compound, space group, method, remark, net magnetization [μB per atom]
Al2OsThSi, No. 107, r2SCAN, -, 0.00
Na3ScF6, R3, r2SCAN, -, 0.00
Sn2Ni3S2, No. 199, r2SCAN, -, 0.00
MnGeO3, Im-3, r2SCAN, the magnetic order is undecided, 0.50